First-principles data

Si(100)-(2×1) with two H atoms per dimer, one at each end, C atom (in CH3In; bonded to 3 H and In) of reacted InMe3 (split into CH3In (on Si) and 2 × CH3 (on Si)), coverage 0.85 per nm² by r²SCAN ΔSCF on r²SCAN+rVV10 geometries (remark: its lab check passed, but had no case like this; other products may be lower) => core-level C 1s binding energy (from the vacuum level of the adsorbate-free surface, calibrated to one measured line) 288.32 eV
bulk Si (Fd-3m) containing As_Si defects at a site fraction of 0.781% (3.9×10²⁰ cm⁻³), periodic array of neutral dopants, at the undoped r2SCAN lattice, no spin-orbit coupling by LAK on r²SCAN geometries (remark: not checked against measurements) => band velocity relative to the undoped band's (corrected for the array's band folding, at the Fermi surface) 0.97, spectral weight kept by the unfolded band (at the Fermi surface) 88 %, share of the band on As (at the Fermi surface) 4.0 %, share of the band on the replaced atom before doping (at the Fermi surface) 0.8 %
amorphous phase of In-Ga-Zn-O with 2:1:1 cation stoichiometry, O atom (bonded to 1 In, 1 Ga and 1 Zn; 2.67 Å from the defect) at interstitial H (charge -1; as a hydroxyl; nearest metals Ga at 2.4 Å, In at 2.7 Å, In at 2.9 Å, Zn at 2.9 Å and In at 3.1 Å) by r2SCAN (remark: such values missed their lab check; a learned potential made the glass; the structure isn't a minimum in HSE06; it may ionize in a larger cell; metals trap two of the electrons, and in HSE06 such forms are almost never as stable as charge +1; includes a lasting rearrangement of the glass) => quadrupole coupling C_Q of ¹⁷O 5.61 MHz, field-gradient asymmetry η 0.20
methyl-terminated amorphous SiO2 with residual OH (2.8 Si-CH3 and 1.4 OH per nm²), a model of SiOCH, reaction O-H* + RuCp2 → O-Ru(C5H5)* + CpH (RuCp2 = bis(cyclopentadienyl)ruthenium) at a full inhibitor layer of butylphosphonic acid (bound by BuPO3H2 + OH* → PC4H10O3* + H2O; 0.7 per nm²), 1.45 nm² cell, gas at 10 Pa by transition-state theory on optB88-vdW//r²SCAN+rVV10 (remark: not checked against measurements; one patch of a glass that a learned potential made; the slab may have a lower form; with estimated vibrations) => log10 of the rate constant of the reaction from the adsorbed state in s⁻¹ (250 °C) -9.6